With r2SCAN+rVV10 with HSE06 band edges, we obtain for cubic C(110) on tetragonal InGaSb2(100) [zincblende (110)] a valence band offset Ev(C) − Ev(InGaSb2) of -0.49 eV and a conduction band offset Ec(C) − Ec(InGaSb2) of 4.70 eV.

With r2SCAN+rVV10 with HSE06 band edges, we obtain for tetragonal Zn3P2(100) on cubic SrF2(110) a valence band offset Ev(Zn3P2) − Ev(SrF2) of 5.86 eV and a conduction band offset Ec(Zn3P2) − Ec(SrF2) of -2.04 eV.

With r2SCAN+rVV10 with HSE06 band edges, we obtain for tetragonal CuAlS2(110) on pyrochlore-type La2Zr2O7(110) a valence band offset Ev(CuAlS2) − Ev(La2Zr2O7) of 1.77 eV and a conduction band offset Ec(CuAlS2) − Ec(La2Zr2O7) of -0.64 eV.

Calculations on tetragonal NbO2(100) on hexagonal Al5C3N(0001) with r2SCAN+rVV10 with HSE06 band edges yield a valence band offset Ev(NbO2) − Ev(Al5C3N) of -0.52 eV and a conduction band offset Ec(NbO2) − Ec(Al5C3N) of -1.30 eV.

With r2SCAN+rVV10 with HSE06 band edges, we obtain for cubic LaN(100) on TiO2(112) [I4_1/amd] a valence band offset Ev(LaN) − Ev(TiO2) of 3.05 eV and a conduction band offset Ec(LaN) − Ec(TiO2) of 0.10 eV.

Calculations on tetragonal SrHBr(001) on orthorhombic CaNb2O4(100) with r2SCAN+rVV10 with HSE06 band edges yield a valence band offset Ev(SrHBr) − Ev(CaNb2O4) of -3.00 eV and a conduction band offset Ec(SrHBr) − Ec(CaNb2O4) of -0.31 eV.

With r2SCAN+rVV10 with HSE06 band edges, we obtain for rhombohedral GeTe(11-20) on bixbyite Lu2O3(110) a valence band offset Ev(GeTe) − Ev(Lu2O3) of 3.24 eV and a conduction band offset Ec(GeTe) − Ec(Lu2O3) of -1.77 eV.

Calculations on cubic Si(110) on trigonal BeF2(10-11) with r2SCAN+rVV10 with HSE06 band edges yield a valence band offset Ev(Si) − Ev(BeF2) of 6.73 eV and a conduction band offset Ec(Si) − Ec(BeF2) of -3.22 eV.